Computed values

formula; symmetry; system; method; lattice thermal conductivity along the a axis within a single 100 nm grain [W/(m K)]; lattice thermal conductivity along the b axis within a single 100 nm grain [W/(m K)]; single-grain lattice thermal conductivity κl (c axis, 100 nm grain) [W/(m K)]
trigonal MgPtTeO6; No. 163; calculated at 600 K; DFT (r2SCAN); 7.4; 7.4; 2.5
orthorhombic Cd3TeSe2; No. 43; calculated at 300 K; r2SCAN+rVV10; 1.6; 1.4; 1.6
ZnInAlTe2Se2; P1; at 300 K; r2SCAN+rVV10; 2.7; 3.0; 2.8
orthorhombic Mg3FeSi2O8; No. 26; calculated at 300 K; r2SCAN+U; 6.4; 6.3; 3.3
monoclinic MgSb2S4; No. 12; calculated at 300 K; r2SCAN+rVV10; 1.4; 4.8; 0.97
Sr3Al3NbSi2O14; P321; at 300 K; DFT (r2SCAN); 1.9; 1.9; 2.8
rhombohedral HgGaSbTe; No. 160; calculated at 300 K; r2SCAN+rVV10; 1.8; 1.8; 0.86
monoclinic YPaS4; No. 12; calculated at 300 K; r2SCAN+rVV10; 2.2; 7.4; 5.1